DFT results

Within HSE, a W vacancy in a stack of orthorhombic Hf0.5Zr0.5O2 between W(001) electrodes (at interface 1, in the electrode monolayer next to the oxide, with 2 Hf–defect and 8 W–defect bonds, 7.5×10¹³ cm⁻²) (remark: one site in one model; the defect moves or rebonds away from this site; a hybrid's energy for a metal is a doubtful reference; not checked against measurements) is found to have a formation energy at the electrode's Fermi level (against bcc W) of 0.76 eV.
Within HSE, interstitial H in a stack of monoclinic ZrO2(010) between TiN(001) electrodes with 5.5 more O per nm² (7.6 Å from the electrode's outer plane at interface 1, in the monoclinic ZrO2, 9.2×10¹³ per cm²) (remark: one site in one model; only one void was searched; not checked against measurements) is found to have a defect formation energy at the electrode Fermi level, referenced to H₂ molecules of 0.85 eV.
F substituting for O in a stack of amorphous Ta₂O₅ sandwiched between TiN(001) electrodes, with 5.2 nm⁻² of excess O (2.0 Å from the outermost atomic plane of the electrode at interface 1, coordinated by 1 Ta and 1 Ti, 8.6×10¹³ cm⁻²) was studied in HSE (remark: one site in one model; not checked against measurements), where its formation energy with EF at the electrode Fermi level, relative to F₂ and O₂ molecules equals -0.52 eV.
O on N's site in a stack of monoclinic HfO2(010) between TiN(001) electrodes (4.2 Å inside the electrode from interface 2, at a site bonded to 6 Ti, 9.4×10¹³ per cm²) was studied in GGA-PBEsol (remark: one site in one model; not checked against measurements), where its formation energy with EF at the electrode Fermi level, relative to O₂ and N₂ molecules equals -1.66 eV.
interstitial O in a stack of amorphous Al₂O₃ between Mo(110) electrodes with 6.2 more O per nm² (1.4 Å from the terminating plane of the electrode at interface 1, density per area 8.9×10¹³ cm⁻²) was studied in HSE (remark: one site in one model; the defect moves or rebonds away from this site; not checked against measurements), where its defect formation energy at the electrode Fermi level, referenced to O₂ molecules equals -4.48 eV.
vacant O site in a stack of non-crystalline HfO₂ between TaN(001) contacts with 4.8×10¹⁴ more O atoms per cm² (7.9 angstrom from the electrode's outer atomic plane at interface no. 1, inside non-crystalline HfO₂, bonding partners 4 Hf, 8.0×10¹³ per square centimetre) was studied in LAK (remark: one site in one model; only metastable here; not checked against measurements), where its defect formation energy at the electrode Fermi level, referenced to O₂ molecules equals 5.98 eV, its scavenging energy for moving this site's O into an existing N vacancy in the electrode (negative = favourable) equals 4.34 eV and its energy cost of taking O from this site to the nearer interface (negative = energy gain) equals 2.60 eV.
Within LAK, aluminum incorporated in place of zirconium in an orthorhombic Hf₀.₅Zr₀.₅O₂ thin-film stack contacted on both sides by TiN(111) (site 2.8 Å from the electrode's outer plane (interface 1), 6 O neighbours, 6.3×10¹³ /cm²) (remark: one site in one model; far spins add noise; not checked against measurements) is found to have a defect formation energy, Fermi level at that of the electrode, fcc Al and hcp Zr references of 1.02 eV.
Within LAK, the H_O substitution in the W(110)/amorphous HfO₂/W(110) sandwich containing 6.2 extra O per nm² (1.3 Å from the outermost atomic plane of the electrode at interface 1, coordinated by 1 Hf and 2 W, 8.8×10¹³ cm⁻²) (remark: one site in one model; not checked against measurements) is found to have a formation energy with EF at the electrode Fermi level, relative to H₂ and O₂ molecules of 3.77 eV.
Within r²SCAN, Y_Al in an amorphous-Al₂O₃ stack between TiN(001) electrodes carrying 5.2×10¹⁴ additional O per cm² (3.6 Å from the electrode's outer plane at interface 1, in the amorphous Al2O3, at a site bonded to 1 N + 5 O, 8.6×10¹³ per cm²) (remark: one site in one model; the defect moves or rebonds away from this site; includes a wider rearrangement of the stack; not checked against measurements) is found to have a formation energy at the electrode's Fermi level (against hcp Y and fcc Al) of -2.30 eV.
Within LAK, O_i in a supercell of m-HfO₂(010) between Pt(111) electrode slabs (within the electrode, d = 2.9 Å from interface 1, 9.4×10¹³ cm^-2) (remark: one site in one model; run without spin; not checked against measurements) is found to have a defect formation energy at the electrode Fermi level, referenced to O₂ molecules of 1.26 eV.
interstitial fluorine in an m-HfO₂(001) stack contacted on both sides by Ti₃AlC(001) electrodes (2.0 Å from the terminating plane of the electrode at interface 1, density per area 7.5×10¹³ cm⁻²) was studied in LAK (remark: one site in one model; not checked against measurements), where its defect formation energy at the electrode Fermi level, referenced to F₂ molecules equals -5.18 eV.